First-principles data

[DFT-r2SCAN] tetragonal Cu2PbTlF8 in I-4, No. 82: N(EF) with SOC = 0.24 per eV per atom
[r²SCAN+rVV10] cubic Bi2La6ON in Fm-3m, No. 225: N(EF) with SOC = 0.89 per eV per atom